With HSE06, we obtain for a neutral vacant Hf site (VHf) in NiHf4Si (I422, No. 97) (supercell size: 24 atoms, reference: pure elements) (remark: doubtful: it includes the strain energy of another functional's geometry) a defect formation energy of 3.2 eV.
With PBEsol, we obtain for La2Sb (001) (Pnma, No. 62) (thickness t = 15.7 Å) a γ_surf of 0.9 J/m2.